Calculated properties

r2SCAN run on Ca3 Ga4 Ni4 (I-43m, cubic), (211) surface, Ga-terminated, with 2 Ga beneath finished: work function = 3.6 eV
r2SCAN run on SrIr2GaSi (P4/nmm), (001) surface, ending in Sr over Ir finished: work function = 2.2 eV
r2SCAN run on CaLa3O4Se3 (Amm2), (013) surface, ending in 2 O over CaSe2 finished: work function = 4.4 eV
r2SCAN run on Eu1 Ge2 Ru2 (I4/mmm, tetragonal), (001) surface, Eu-terminated, with Ge beneath finished: work function = 2.1 eV
r2SCAN run on B3 Nb2 (Cmcm, orthorhombic), (010) surface, Nb-terminated, with B beneath finished: work function = 4.0 eV
r2SCAN run on C1 Co1 Y1 (P42/mmc, tetragonal), (001) surface, Y-terminated, with CoC beneath finished: work function = 3.3 eV
r2SCAN run on Mo1 N4 Ti3 (Pm-3m, cubic), (310) surface, Ti2N2-terminated, with TiMoN2 beneath finished: work function = 2.9 eV
r2SCAN run on L10 CuAu, (100) surface, Au-terminated, with Cu beneath finished: work function = 5.0 eV
r2SCAN run on Rh1 Sc1 Si2 (Pnma, orthorhombic), (001) surface, Sc-terminated, with Si beneath finished: work function = 3.5 eV
r2SCAN run on Ca5Zn2In (I4/mcm), (101) surface, ending in half a plane of Ca over Ca and Zn finished: work function = 2.8 eV
r2SCAN run on TaNi3 (Pmmn), (100) surface, ending in TaNi3 over TaNi3 finished: work function = 4.9 eV
r2SCAN run on perovskite LaPdO3, (100) surface, terminated by 2 O, with La beneath finished: work function = 5.3 eV